Calculated properties

RuAl (space group Pm-3m), free-standing 0.63 nm thick (110) film, slab of 3 atomic layers, ordered F adlayer (7.9 atoms/nm²) on the top surface, 300 K, transport along [001] by RPBE on rescaled r2SCAN geometries (remark: not checked against measurements) -> ballistic conductance normalized to the clean-film value in the same crystallographic direction 0.856
A-La2O3, N-on-O substitution adjacent to an interstitial H atom, charge +1, spin 1/2, on the O site with 6 La at a mean 2.73 Å, about C1 symmetry, nucleus: La with 6 O at 2.27 to 2.69 Å, 1 H at 2.52 Å and 1 N at 2.92 Å, 2.92 Å from the atom with the most spin by DD-PBE0 on HSE06 geometries (remark: this charge is never the stable one; the isotropic part lacks core polarization) -> ¹³⁹La Fermi contact hyperfine coupling 5.95 MHz, ¹³⁹La dipolar hyperfine term A_dip (A∥ = A_iso + 2A_dip) 17.1 MHz
zincblende AlAs, Hf-on-Al substitution, charge state +1 by r2SCAN + T-matrix (remark: not checked against measurements; the defect's scattering is probably a little low; a charged defect's resonance can depend on the cell's size) -> frequency of the lowest phonon-scattering resonance, sharp or broad, determined from scattering phase shifts 1.8 THz
reaction MoCpN(CO)* → MoCpN* + CO* on Mo(110) precovered with 10.7 O per nm², lateral cell area: 1.12 nm² by r2SCAN+rVV10//rev-vdW-DF2 (remark: the same calculation in rev-vdW-DF2 missed its lab check on clean surfaces' barriers; the layer has a lower arrangement that the search missed; the barrier may be far too high, as the path may not begin at the reactant's lowest pose; the layer rearranges into a higher form than its reference, and a lower one may exist; the clean surface was searched harder than the layer; it binds differently on the clean surface) -> change in transition-state energy from the clean surface, with both energies relative to the gas 2.15 eV
the reaction ZrCl4* + AlH3* → AlH3Cl* + ZrCl3* on Al-terminated D023-ZrAl3(110) by RPBE//rev-vdW-DF2 -> activation energy relative to the separately adsorbed reactants 1.29 eV
amorphous InGaZnO4 with 6.9 OH per nm², band of the O-H stretch of hydrogen-bonded OH bonded to Ga and In (the higher in wavenumber of 2 such; one mode per cell) at the reacting site before the step O-H* + O-WF5* → (O)2WF4* + HF (earlier: WF6 binds at O-H and loses F as HF), 1.2 nm² cell by PBEsol (remark: such values missed their lab check in r2SCAN+rVV10; one small patch, and a learned potential made the glass) -> band position (harmonic approximation) 3488 1/cm
the product complex of the gas-phase protolysis ReF6 + N2H4 → Re(NH2NH)F5 + HF, doublet by ωB97X-D3(BJ) (remark: spin-contaminated) -> molar entropy at 298 K and 1 bar referenced to the isolated reactants -131.1 J/(mol K), Hirshfeld charge of the first reactant fragment -0.52 e, integrated spin density on the atoms of reactant 1 1.72
In-Ga-Zn oxide (amorphous, 4:1:1 metal atomic ratio), Ga atom (bonded to 4 O at 1.80 to 1.87 Å), quenched structure 6, no defects by r2SCAN (remark: such values missed their lab check; a learned potential made the glass) -> ⁷¹Ga quadrupole coupling C_Q (eQV_zz/h) -16.4 MHz, EFG asymmetry parameter η 0.86
fivefold-coordinated site on ScF3(100), ligand transfer F* + GaCl3 → Cl* + GaFCl2, which hands Cl to a top Sc atom (originally bonded to 5 F), A = 1.62 nm² per surface cell by RPBE//r2SCAN+rVV10 (remark: not checked against measurements) -> relative energy of the most stable bound configuration found, referenced to the separated reactants -0.53 eV, ΔE_r from the lowest-energy bound state found to the separated products 1.19 eV
sapphire (Al2O3), F-on-O substitution adjacent to an Y-on-Al substitution, charge 0, spin 1/2, about C1 symmetry, nucleus: Al with 6 O at 1.85 to 1.98 Å, 5.41 Å from the atom with the most spin by DD-PBE0 on HSE06 geometries (remark: this charge is never the stable one; the isotropic part lacks core polarization) -> a_iso(²⁷Al) 21.0 MHz, ²⁷Al anisotropic hyperfine constant b (A∥ = a + 2b) 1.16 MHz
amorphous InZnO_x (In/Zn = 1/3), O atom (bonded to 2 In and 2 Zn; 3.65 Å from the defect) at an O vacancy with one H 3.4 Å away (charge -1; as H on metal; the missing O was bonded to 4 Zn; the metals nearest to the vacant site are In at 1.8 Å, Zn at 1.9 Å, Zn at 1.9 Å, Zn at 2.7 Å and Zn at 3.1 Å) by r2SCAN (remark: not checked against measurements; a learned potential made the glass; it may ionize in a larger cell; metals trap two of the electrons, and in HSE06 such forms are almost never as stable as charge +1; without the cell's charged background, about 0.2 eV higher per unit of positive charge; with the core hole its sign may differ) -> O 1s binding energy shift without final-state effects, relative to the O average in the defect-free film -0.36 eV, initial-state O 1s core-level shift (CLS) from the same atom's binding energy in the pristine structure -0.22 eV
clean Cu(111) surface, N atom (bonded to 2 C and Sn; one of 2 alike) of intact adsorbed Sn(NMe2)4, 0.67 nm⁻² coverage by r2SCAN+rVV10 (remark: partly dissociated, with a bond stretched by over 18%; at best metastable, as a reacted form is lower) -> minimum N–C bond length 1.44 Å, longest N–C bond 1.45 Å, interatomic distance between bonded N and Sn atoms 2.06 Å, perpendicular height above the outermost heavy atom of the adsorbate-free substrate 3.8 Å
coordination of the CH2N5⁻ anion to [Pb(CH2N5)(H2O)4]⁺ in water to yield neutral [Pb(CH2N5)2(H2O)3] and release one H2O, ligand, in any protonation state: 5-aminotetrazolate by ωB97M-V/SMD//B3LYP-D4 with no outer waters (remark: this method missed its lab check; the method's mean absolute error on like measurements is 9.3 log units) -> log₁₀ K_bind (25 °C) 1.2, standard Gibbs free energy of reaction at 25 °C -6.8 kJ/mol
alpha-AlF3 (01-12) slab with one surplus AlF3 formula unit on the surface, reaction Al(CH3COO)* + 2 F* → AlF2(CH3COO)(g) at the added Al atom (originally bonded to 5 F), A = 1.92 nm² per surface cell by r2SCAN+rVV10 (remark: not checked against measurements; a state may be metastable) -> desorption energy of the volatile etch product 3.47 eV
cleavage of the Si–O bond in the Al silicate model cluster Si(OH)3-OAl(OH)2(H2O) by aqueous HF2⁻, 3 added explicit waters, c(etchant) = 1 mol/L, along the associative path by PBE0-D3(BJ)/SMD//B3LYP-D4 (remark: this method missed its lab check; the change with temperature is unreliable; the metal has fewer neighbors than in many solids, so may react far more easily than its film; the metal may hold too few waters; forms with a further bridge, which can be much lower, were left out) -> base-10 logarithm of the per-bond Eyring rate in s⁻¹ at 80 °C and an etchant concentration of 1 mol L⁻¹ 4.7
polar orthorhombic (Pca21) HfO2 with Lu on 6.25% of the cation sites and compensating vacancies on 1.56% of the O sites, (111) film with ε_xx = ε_yy = +2% in the film plane, one Hf30Lu2O63 SQS supercell, homogeneous reversal via space group Pbcm, O atoms traversing the cation planes by LDA (remark: not checked against measurements) -> transition-state energy for polarization switching, relative to the initial polar state 178.9 meV per formula unit, ΔE between final and initial polarization states, E_final − E_initial, with dopants kept on their original sites -3.9 meV per formula unit, spontaneous polarisation along c, taken as half the switched charge 69.4 μC/cm2
amorphous InGaO_x (In/Ga = 1/1), O atom (bonded to 3 In; to 4 In without the defect; 2.40 Å from the defect) at an O vacancy holding one H (charge +1; as H on metal; the missing O was bonded to 3 In and 1 Ga; nearest metals In at 2.5 Å, In at 2.5 Å, In at 2.7 Å, Ga at 2.7 Å and In at 3.0 Å) by HSE06 on r2SCAN geometries (remark: such values missed their lab check; a learned potential made the glass; includes a lasting rearrangement of the glass) -> NQCC C_Q for ¹⁷O 4.81 MHz
Nb (space group Im-3m), pure shear stress on the (110) plane in the [001] direction by PBEsol (remark: not checked against measurements; in r2SCAN an instability sets in before the peak) -> shear strain (engineering) at peak stress 38.5 %
gaseous CoCl2, name: cobalt dichloride by binary-encounter-Bethe (BEB) theory on Hartree-Fock orbitals with an ωB97M-V threshold (remark: not checked against measurements) -> electron-impact ionisation rate coefficient for Maxwellian electrons at kT = 2 eV 1.3e-16 m³/s, electron-impact ionisation rate coefficient for Maxwellian electrons at kT = 3 eV 1.4e-15 m³/s
near-interface C interstitial in nitrided SiO2/4H-SiC on the polar faces, 5.5 Å into the amorphous SiO2 from interface 1, the Si face, (0001), of 4H-SiC against nitrided SiO2, bonded to 1 O + 1 Si at charge +2, bonded to 1 O + 2 Si at charge -1 by TASK (remark: one site in one model; a metastable level in HSE06; includes a wider rearrangement of the stack; the same calculation in HSE06 missed its lab check) -> position of the +2/+1 charge transition level relative to the valence-band maximum of 4H-SiC 0.50 eV
AlP (space group F-43m) doped with Mg to 1.5×10²¹ cm⁻³ (6.25% substitution of Al), periodically repeated neutral dopants, lattice constants fixed at the undoped r2SCAN values, no SOC by r2SCAN (remark: not checked against measurements) -> hole–dopant coupling strength (RMS matrix element × cell volume, Δk = 0.81 Å⁻¹, 0.16 eV from the VBM) 68 eV Å³
C (space group Fd-3m), N substitutional adjacent to a Si substitutional, charge 0, spin 1/2, about Cs symmetry, nucleus: C with 3 C at 1.48 to 1.49 Å, with the most spin by HSE06 -> ¹³C hyperfine tensor eigenvalue with the smallest absolute value 115 MHz, ¹³C hyperfine tensor eigenvalue with the second-largest absolute value 115 MHz, ¹³C hyperfine tensor eigenvalue with the largest absolute value 324 MHz, core-polarization contribution to the ¹³C isotropic hyperfine coupling constant -83.3 MHz
monolayer MgCl2 on monolayer ZrS2 (parallel, AbC AbC → AbC BcA sliding), stacking order: bottom → top, anions: uppercase, in-plane lattices: strained to match by optB86b-vdW (remark: not checked against measurements) -> unit-cell parameter 3.644 Å, change in the electrostatic potential step (top vacuum minus bottom vacuum) -39.6 mV, switchable P_2D (half the absolute change in vertical dipole per area) 0.175 pC/m, ideal interlayer shear strength for sliding from AbC AbC stacking 300 MPa
Pt adatom on a freestanding 1T-phase ZrS2 monolayer by HSE06 (remark: a hybrid suits the metal reservoir poorly; not checked against measurements) -> ΔH_f(q = 0) vs fcc Pt 0.67 eV